{"compound": "amorphous InGaZnO4 (cooled at 3 K/ps)", "system": "O atom (bonded to 3 In and 1 Ga; 2.94 Å from the defect) at an O vacancy holding one H (charge +1; as H on metal; the missing O was bonded to 2 In and 1 Zn; nearest metals Zn at 1.8 Å, In at 2.1 Å, In at 2.1 Å, Ga at 3.3 Å and Zn at 3.5 Å)", "method": "LAK on r²SCAN geometries", "remark": "such values missed their lab check; a learned potential made the glass", "quadrupole coupling C_Q of ¹⁷O [MHz]": -2.12}